DFT results

Task: estimate the r2SCAN meta-GGA result for In2AlP2As (P3m1) (-1.5% biaxial strain in the (0001) plane).
Answer: computed bandgap energy 1.5 eV

Q: What does r2SCAN+D3(BJ) give for NbS2H (R3m)?
A: The computed bandgap energy is 1.9 eV.

Q: What does HISS+SOC give for Al4BSb5 (Imm2)?
A: The computed bandgap energy is 1.1 eV.

Q: What does rVV10 give for Ti2S4Br3Cl (P1) (on the lattice of Hf2S4Br3Cl)?
A: The computed bandgap energy is 0.7 eV.

Task: estimate the DFT-LDA result for BaSiSe3 (C2/m).
Answer: computed bandgap energy 1.9 eV

Task: estimate the DFT-LDA result for HfSn2GeO8 (Immm).
Answer: computed bandgap energy 1.4 eV

Task: estimate the AM05+U result for Cd4ZnSe2Te3 (R3m).
Answer: computed bandgap energy 0.2 eV

Task: estimate the HSE06 hybrid DFT result for Ag2Cu (P63/mmc).
Answer: computed bandgap energy 0.0 eV

Task: estimate the HSE06 hybrid DFT result for Y2Ge2O7 (P21/m).
Answer: computed bandgap energy 5.6 eV

Q: What does mBEEF give for Mg3HfTi2N6 (C2/m)?
A: The computed bandgap energy is 0.9 eV.

Task: estimate the DFT-LDA result for CrFe2Pd2 (I4/mmm) (remark: doubtful).
Answer: computed bandgap energy 0.0 eV

Q: What does DFT-LDA give for Ge2S3Se (P1)?
A: The computed bandgap energy is 1.6 eV.

Task: estimate the evGW@r2SCAN result for Ag4Zn2Si2Se3S5 (P1).
Answer: computed bandgap energy 2.9 eV

Task: estimate the PBEsol+DMFT result for CsCl-type cobalt monosilicide (Pm-3m) (-2.25% biaxial strain in the (001) plane).
Answer: computed bandgap energy 0.0 eV

Q: What does sX-LDA give for Cs2KOI (P4/mmm)?
A: The computed bandgap energy is 1.1 eV.

Measurements on unstrained TiS2 (CdI2 type, P-3m1) find a band gap of 0.3 eV (single crystal).
Q: What does r2SCAN+D3(BJ) give for 1T-titanium disulfide (-1% uniaxial strain along [11-20])?
A: The computed bandgap energy is 0.0 eV.